First-principles data

compound	symmetry	functional	effective mass of electrons [m_e]
ZnCdTe$_{2}$	P3m1	DFT (PBE)	0.06